First-principles data

## V_O–H complex near the a-ZrO2/a-Al2O3 interface, depth in a-ZrO2 = 5.4 Å, relative to interface 1
HSE06 results
remark: one site in one model; the passivant doesn't stay bonded at the defect; this method missed its lab check
isotropic Zr-91 hyperfine coupling constant of the atom with the largest spin density, charge state +2: -87.2 MHz